Computed values

Formula; Symmetry; Case; Theory; Computed band gap [eV]
Ca2Cd3Se4Te; Cm; +2.25% axial strain in the [100] direction; r²SCAN+D3(BJ); 1.00
In2Ga3NAs4; R3m; +3% biaxial strain in the (0001) plane; r²SCAN+rVV10; 0.00